At the r2SCAN+rVV10 level, one Ar atom in non-crystalline TiSi2O6 (at one cell's bottleneck, in a ring of 1 Ti, 7 Si and 8 O atoms, centred 1.75 Å from the nearest atom of the undisturbed glass, closest contact Ar to O 2.66 Å, at the transition state) (remark: a learned potential made the glass) shows a Bader charge of Ar of -0.01 e, a largest displacement of an atom of the glass of 1.11 Å and a strain energy of the glass of 0.56 eV.
According to r²SCAN, Ar bound to the Ru vacancy in ruthenium(IV) oxide (P4_2/mnm, #136) (Ar at a site neighboring 6 O) (remark: run without spin, though r2SCAN would give the crystal moments) has a Bader charge of Ar of 0.19 e and a Bader volume of Ar of 15.9 Å³.